Computed values

compound	symmetry	case	theory	remark	result
W5GeSi4	P4/mmm	-	r²SCAN	-	density 12.90 g/cm^3; average nearest-neighbour interatomic distance 2.636 Å; lattice constant a 3.053 Å; lattice parameter c 15.25 Å; first-shell ⟨d⟩ at the W site 2.743 Å
HfZrO4 (HZO)	Pc, monoclinic	-1% biaxial strain in the (001) plane	PBEsol	without LO-TO splitting	maximum zone-center phonon frequency (no LO-TO splitting) 730 cm-1
Mg4PAsI2	P2/m, monoclinic	-	HISS+SOC	doubtful	average electron effective mass 0.27 m₀
YHfZr2N	P4/mmm, tetragonal	-	r²SCAN	-	E_f -0.63 eV per atom
Ta2Nb7	C2/m	+2% biaxial strain in the (100) plane, other dimensions held	r²SCAN	-	lowest zone-center optical phonon frequency (negative if imaginary) 58.55 cm-1
BaAu2SiO3Se	P1	-	HSEsol	-	calculated minimum direct energy gap 2.301 eV
ZrTiGe2O8	C222, orthorhombic	-	r²SCAN	-	E_f -2.57 eV per atom
HfCo2Cu	P4/mmm, tetragonal	-	PET-OMat-S (machine-learned potential)	-	lowest zone-center optical phonon frequency (negative if imaginary) 136.9 cm-1
Li3Ga	Fm-3m, cubic	-1.2% biaxial strain in the (110) plane	r²SCAN	-	lowest zone-center optical phonon frequency (negative if imaginary) 205.3 cm-1
Au3N (gold(I) nitride)	Pm-3m, cubic	-	MACE-MPA-0 (machine-learned potential)	without LO-TO splitting	maximum zone-center phonon frequency (no LO-TO splitting) 273 cm-1
Sn3Ge2	R3m, rhombohedral	-	PBEsol+D3	doubtful: it includes the strain energy of another functional's geometry	E_f 0.04 eV per atom
Rb2PbZnF6	Fm-3m, cubic	-	PET-MAD-S 1.6+D3(BJ) (machine-learned potential)	-	longitudinal wave speed cL in a polycrystal 4.061 km/s; transverse elastic wave velocity in the polycrystal 1.981 km/s; elastic Debye temperature θD 256.8 K
TiMo3S2Se6	P3m1, trigonal	-	GFN1-xTB (tight binding)	doubtful: it relaxed to a cell whose proportions differ from the given one's by over 8%	volume per atom 19.4 Å³ per atom
Ge7Si3	Imm2, orthorhombic	-	PBEsol	without LO-TO splitting	maximum zone-center phonon frequency (no LO-TO splitting) 398 cm-1
Mg2ZrS3O	Cm, monoclinic	-	LDA	-	volume per atom 20.0 Å³ per atom
Al4N3P	Cm, monoclinic	-	HSE06	-	calculated bandgap 1.20 eV
Ca3Al2As4	C2/c	-	PBEsol	-	volume per atom 23.6 Å³ per atom
BeS	P-3m1	on the lattice of BeSe	rVV10	-	lowest zone-center optical phonon frequency (negative if imaginary) 160.2 cm-1
LaAu2ZnSi	I-4m2	-	PET-OMat-S (machine-learned potential)	-	E_f -0.59 eV per atom
TaNiP	P-6m2	-	PET-OMat-S (machine-learned potential)	-	VRH shear modulus G 113.8 GPa; modulus of elasticity (Hill average) 294.2 GPa; elastic constant C11 394.1 GPa; elastic constant C12 213.4 GPa; elastic constant C13 145.3 GPa; elastic constant C33 346.5 GPa
CaSiPAs	I212121	-	mBEEF	-	volume per atom 23.2 Å³ per atom
WCo2B4	Immm, orthorhombic	-	PBEsol	-	lowest zone-center optical phonon frequency (negative if imaginary) 156.7 cm-1; λep 0.153; mean free path le of conduction electrons at room temperature 17.43 nm
In4SeS3	Cm, monoclinic	-1% biaxial strain in the (100) plane	r²SCAN	-	calculated minimum direct energy gap 1.288 eV
NbTaV	Imma, orthorhombic	-	r²SCAN	-	lattice constant a 5.108 Å; b-axis length 5.425 Å; lattice parameter c 7.342 Å; density 10.61 g/cm^3; average nearest-neighbour interatomic distance 2.732 Å; shortest center-to-vertex distance in the Nb coordination polyhedron 3.026 Å